| crystal | case | method | remark | Bader atomic charge q(N) in the electronic ground state [e] | atoms-in-molecules (AIM) charge on N with the core vacancy present and its charge counted [e] |
|---|---|---|---|---|---|
| clean (0001) surface of β-Si₃N₄ | surface N atom (bonded to 2 Si, and to N of the adsorbate; 0.3 Å below the adsorbate-free surface's top heavy atom) beside intact adsorbed N2O, coverage 0.67 per nm² | r2SCAN on r2SCAN+rVV10 geometries | the surface is metastable, as it has a lower form | -1.35 | -1.14 |